Simulation summary

Sr2Ir3Ge (space group R-3m) | GGA-PBEsol | density of states within about 0.2 eV of the Fermi level: 0.698 states/eV per atom | shear modulus (Hill average): 50.29 GPa | Young's modulus (Hill average): 134.6 GPa | elastic constant C11: 232.9 GPa | elastic constant C12: 105.8 GPa | elastic constant C13: 89.83 GPa
LaHgSi (space group I41md) | r2SCAN+SOC | density of states within about 0.2 eV of the Fermi level: 0.526 states/eV per atom
LaIrZn (space group P-6m2) | r²SCAN | density of states within about 0.2 eV of the Fermi level: 0.449 states/eV per atom | mean Fermi velocity: 4.416 10⁵ m/s
LiSnSb (space group P3m1) | DFT-LDA | density of states within about 0.2 eV of the Fermi level: 0.181 states/eV per atom | mean Fermi velocity: 6.560 10⁵ m/s